{"formula": "Ca2Nb2O7", "sg": "C2/m", "lab value": "Ca2Nb2O7 (phase not stated): density 4.39 g/cm³", "xc": "r2SCAN", "density [g/cm³]": 3.57, "energy above competing phases [meV/atom]": 30, "cohesive energy [eV/atom]": 6.53}
{"formula": "orthorhombic SrNiIn4", "sg": "Cmcm", "xc": "PBEsol", "net magnetic moment [μB per atom]": 0.00}
{"formula": "HfZr2C3", "sg": "Immm", "case": "(001) surface", "xc": "r2SCAN", "surface energy [J/m²]": 1.77}
{"formula": "rhombohedral Zn2SeS", "sg": "R3m", "xc": "r2SCAN", "net magnetic moment [μB per atom]": 0.00}
{"formula": "monoclinic Zr5N2", "sg": "C2/c", "case": "(1 1 2) surface", "xc": "r2SCAN", "surface energy [J/m²]": 1.87}
{"formula": "RbErZnSe3", "sg": "Cmcm", "xc": "HSE06", "lattice thermal conductivity along a at 300 K by the Boltzmann equation in HSE06 [W/(m K)]": 1.86, "lattice thermal conductivity along b at 300 K by the Boltzmann equation in HSE06 [W/(m K)]": 0.35, "lattice thermal conductivity along c at 300 K by the Boltzmann equation in HSE06 [W/(m K)]": 1.05, "free path beyond which half of the heat is carried at 300 K by the Boltzmann equation in HSE06 [nm]": 10.9, "mean lattice thermal conductivity with one isotope of each element at 300 K by the Boltzmann equation in HSE06 [W/(m K)]": 1.10, "share of the heat-carrying phonons' scattering that is by four-phonon collisions at 300 K by the Boltzmann equation in HSE06 [%]": 21.0}
{"formula": "C15 ScAl2", "sg": "Fd-3m", "xc": "r2SCAN", "net magnetic moment [μB per atom]": 0.00}
{"formula": "CuAlTe2", "sg": "I-42d", "xc": "r2SCANh", "net magnetic moment [μB per atom]": 0.00}
{"formula": "monoclinic sulfur(VI) oxide", "sg": "P21/c", "xc": "r2SCAN+rVV10", "net magnetic moment [μB per atom]": 0.00}
{"formula": "trigonal dipotassium hexafluorotitanate", "sg": "P-3m1", "xc": "r2SCAN+U+rVV10", "net magnetic moment [μB per atom]": 0.00}
{"formula": "AlAsO3", "sg": "R-3", "xc": "r2SCAN+D4", "exfoliation energy [meV/Å²]": 14.7, "exfoliation energy without the dispersion term [meV/Å²]": 2.2}
{"formula": "monoclinic SrLaZnRuO6", "sg": "P21", "xc": "r2SCAN", "volume [Å³ per atom]": 12.4}
{"formula": "orthorhombic ZnAl2GeN4", "sg": "Pmn21", "case": "temperature: 900, bands: hse06, carriers: electrons, doping: 19", "xc": "strained cells' levels (r2SCAN, without spin-orbit coupling)", "electrons' deformation potential [eV]": 6.2}
{"formula": "orthorhombic Ca2InN", "sg": "Cmcm", "xc": "r2SCAN", "resistivity at 300 K of a square wire 8 nm wide in r2SCAN, with any correction for spin-orbit coupling [μΩ cm]": 81.3, "Drude lifetime of the electrons at 300 K [fs]": 5.9, "phonon-limited resistivity at 77 K by Ziman's formula in r2SCAN, with any correction for spin-orbit coupling [μΩ cm]": 23.36, "plasma energy in r2SCAN [eV]": 2.84, "rise of the phonon-limited resistivity with temperature at 300 K in r2SCAN, with any correction for spin-orbit coupling [% per K]": 0.344, "ratio of the highest to the lowest resistivity by direction in r2SCAN, with any correction for spin-orbit coupling": 45.63}
{"formula": "hexagonal Sc5Au3", "sg": "P63/mcm", "xc": "r2SCAN+rVV10, with independent particles", "film's extinction coefficient k at 365 nm": 2.29, "film's refractive index n at 365 nm": 2.03}
{"formula": "Ho5SiS5", "sg": "Cm", "xc": "r2SCAN", "remark": "4f levels left out", "calculated band gap [eV]": 0.00}
{"formula": "Nb5Ir", "sg": "Cmmm", "xc": "r2SCAN", "formation energy [eV per atom]": -0.30}
{"formula": "hexagonal Rb2Te2", "sg": "P-62m", "xc": "HSE06", "calculated band gap [eV]": 1.26}
{"formula": "Mg2Sn3O8", "sg": "P63mc", "xc": "HSE06", "lattice thermal conductivity in its best direction at 300 K by the Boltzmann equation in HSE06 [W/(m K)]": 13.66}
{"formula": "Ca2Mn3O8", "sg": "C2/m", "xc": "Boltzmann equation in r2SCAN+U", "share of the lattice thermal conductivity that is tunnelling between modes at 300 K by the Boltzmann equation in r2SCAN+U [%]": 1.76, "mean width of the phonons, as a share of their frequency, in r2SCAN+U at 300 K [%]": 0.8}
{"formula": "triclinic Y4In4O11", "sg": "P1", "xc": "r2SCAN", "formation energy [eV per atom]": -2.71}
{"formula": "RhAs2", "sg": "P21/c", "case": "temperature: 300", "xc": "Boltzmann equation in the hybrid HSE06", "mean lattice thermal conductivity at 300 K by the Boltzmann equation in HSE06 [W/(m K)]": 33.35, "lattice thermal conductivity in its worst direction at 300 K by the Boltzmann equation in HSE06 [W/(m K)]": 28.90, "ratio of the best direction's lattice thermal conductivity to the worst's at 300 K by the Boltzmann equation in HSE06": 1.24, "mean width of the phonons, as a share of their frequency, at 300 K by the Boltzmann equation in HSE06 [%]": 0.20, "share of the lattice thermal conductivity that is tunnelling between modes at 300 K by the Boltzmann equation in HSE06 [%]": 0.00}
{"formula": "GaC3NH12", "sg": "R3m", "xc": "HSE06 with spin-orbit coupling", "spin splitting at the conduction edge in HSE06 [meV]": 0.000, "band gap with spin-orbit coupling in HSE06 [eV]": 6.86, "share of the valence edge's spins on one axis in HSE06 [%]": 76, "spin splitting at the valence edge in HSE06 [meV]": 0.000, "linear coefficient of the valence edge's spin splitting in HSE06 [eV Å]": 0.0563, "linear coefficient of the conduction edge's spin splitting in HSE06 [eV Å]": 0.01}
{"formula": "tetragonal CuCdAuSiTe4", "sg": "I-4", "xc": "strained cells' levels (r2SCAN, without spin-orbit coupling)", "holes' deformation potential [eV]": 2.5}